PBE0-D3(BJ)/SMD//B3LYP-D4 with no outer waters run on aqueous half-reaction [CrO3(OH)]⁻ + 2 H2O + 3 H⁺ + 3 e⁻ ⇌ [Cr(OH)4(H2O)2]⁻ (remark: the same calculation in ωB97M-V/SMD missed its lab check; the method's mean absolute error on like measurements is 0.38 V) finished: standard reduction potential vs SHE = 0.84 V
LC-ωPBE-D3(BJ)/SMD//B3LYP-D4 with no outer waters run on aqueous conversion of [Fe(C3H7NO2)(OH)(H2O)4]²⁺ (octahedral, sextet, ligand bound by 1 carboxyl O, protonated at amine N) to [Fe(C3H7NO2)(OH)(H2O)3]²⁺ (trigonal bipyramidal, sextet, ligand bound by 1 carboxyl O, protonated at amine N), balanced by liquid water; ligand, in any protonation state: β-alaninate (remark: not checked against measurements) finished: standard Gibbs energy change at 25 °C = 6.5 kJ/mol
harmonic transition-state theory on r²SCAN+rVV10//rev-vdW-DF2 run on surface reaction SiH2F2_ads → SiHF2_ads + H_ads on single-crystal Rh(111) (remark: the same calculation in rev-vdW-DF2 missed its lab check on barriers; it probably has a faster way to split; no saddle was found on the path; the slab's lower magnetic state isn't used; a reactant or product has no intact minimum) finished: log10 of the backward rate constant in s⁻¹ (300 °C, per site at unit coverages) = -0.9
LAK on r²SCAN geometries run on hexagonal SiC (4H, P6₃mc) with 3.0×10²¹ Te atoms/cm³ occupying 6.25% of the Si positions, periodic array of neutral dopants, site beside 4 C (quasi-cubic), at the undoped r2SCAN lattice, site symmetry m, no spin-orbit coupling (remark: not checked against measurements; its carriers are neither clearly free nor bound) finished: shift of the valence band edge on doping (aligned at the host's cores) = -0.128 eV, spectral weight kept by the valence band edge = 92 %, share of the valence band edge on Te = 2.4 %
r²SCAN run on monoclinic hafnium dioxide, (F_O–N_i) defect complex, charge 0, on the O site with 3 Hf at 2.04 to 2.14 Å finished: Bader charge of O (one atom 4.8 Å from the defect's centre) = -1.34 e, Bader charge of O (one atom 5.5 Å from the defect's centre) = -1.35 e
rev-vdW-DF2//r²SCAN+rVV10 run on MoCl5 adsorbate on (2×1)-reconstructed diamond(100) terminated by one H per surface dimer atom, coverage 0.99 per nm², intact (remark: not checked against measurements; the gap nearly closes, so it's sensitive to the cell and method) finished: adsorption energy (negative if bound) = -0.60 eV
PBEsol (partly with r²SCAN force constants) + T-matrix and Boltzmann transport run on zinc-blende GeSi in F-43m, P on Si's site, ordered model, charge +1, no free-carrier scattering (remark: the same calculation in r2SCAN missed its lab check on dopants that give free carriers; the real, disordered material conducts heat much less well) finished: lattice thermal conductivity at 300 K (1e17 defects/cm³) = 109 W/(m K), lattice thermal conductivity at 300 K (1e18 defects/cm³) = 109 W/(m K), lattice thermal conductivity at 300 K (1e19 defects/cm³) = 108 W/(m K), lattice thermal conductivity at 300 K (1e20 defects/cm³) = 99.6 W/(m K), lattice thermal conductivity at 300 K (1e21 defects/cm³) = 67.3 W/(m K)
r²SCAN molecular dynamics run on bare Pt(111), one impact of a neutral 6.8 eV Xe atom, incident at 45° from the normal, on a line that passes 1.59 Å from Pt at the top and 1.69 Å from Pt at the top, slab at 0 K, depths below the host's highest atom, negative above it (remark: one trajectory, not a mean) finished: kinetic energy of the slab (at 1.3 fs) = 0.00 eV, kinetic energy of the slab (at 24 fs) = 0.00 eV, kinetic energy of the slab (at 44.4 fs) = 0.00 eV, kinetic energy of the slab (at 64.9 fs) = 0.00 eV, kinetic energy of the slab (at 85.8 fs) = 0.02 eV, kinetic energy of the slab (at 108.6 fs) = 0.26 eV
PBEsol on r²SCAN geometries run on cubic nickel monoaluminide (NiAl) in No. 221, Mo substituting for Ni at the (112) antiphase boundary, with a shift of 1/2[11-1] (remark: not checked against measurements) finished: segregation energy (on the site nearest the fault plane, negative if bound) = -0.501 eV
transition-state theory on rev-vdW-DF2//r²SCAN+rVV10 run on a-Si3N4 slab terminated by NH2 (4.3 nm⁻²) and NH (4.3 nm⁻²), reaction NH2* + EtSH → SEt* + NH3 (EtSH = ethanethiol), 1.16 nm² cell, gas at 10 Pa (remark: this method missed its lab check on sticking probabilities; its edge-sharing tetrahedra may be unusually reactive; one patch of a glass that a learned potential made; the slab has a lower form) finished: log10 of the net rate per site in s⁻¹, ignoring competing reactions (150 °C) = -6.8, log10 of the net rate per site in s⁻¹, ignoring competing reactions (250 °C) = -5.6, log10 of the net rate per site in s⁻¹, ignoring competing reactions (350 °C) = -4.8, log10 of the net rate per site in s⁻¹, ignoring competing reactions (450 °C) = -4.2
HSE06 ΔSCF on r²SCAN geometries run on underdense amorphous InGaZnO4 of density 5.53 g/cm³, Ga atom (neighbours O at 1.80, 1.82 and 1.84 Å; H at 1.63 Å; nearest metal Zn at 2.93 Å; 1.58 Å from the defect) at an O vacancy holding one H (charge -1; as H on metal; the missing O was bonded to 1 In and 2 Ga; nearest metals Ga at 1.6 Å, In at 2.1 Å, Ga at 2.5 Å, Zn at 3.4 Å and In at 3.5 Å) (remark: not checked against measurements; a learned potential made the glass; metals trap two of the electrons, and in HSE06 such forms are almost never as stable as charge +1; includes a lasting rearrangement of the glass; without the cell's charged background, about 0.2 eV higher per unit of positive charge) finished: core-level Ga 2p binding-energy shift (relative to its element's mean in the defect-free film) = -0.44 eV
transition-state theory on PBEsol run on lone Ni adatom at a square-microfaceted A step on Ru(0001) (remark: the same calculation in r2SCAN+rVV10 missed its lab check on barriers) finished: rate per path of hopping along the step's foot (25 °C) = 0.16 s⁻¹, rate per path of hopping along the step's foot (100 °C) = 89 s⁻¹, rate per path of hopping along the step's foot (250 °C) = 120000 s⁻¹, rate per path of hopping along the step's foot (400 °C) = 6.3e+06 s⁻¹